compound, symmetry, system, method, remark, "E_f,eff (low T, stoichiometric composition) [eV]"
titanium monosilicide, "Pnma, orthorhombic", interstitial Si, PBEsol + dilute-defect thermodynamics, not checked against measurements, 4.19
Ni-Al compound Ni₂Al₃, "P3̄m1, trigonal", interstitial Ni, RPBE + dilute-defect thermodynamics, not checked against measurements, 0.56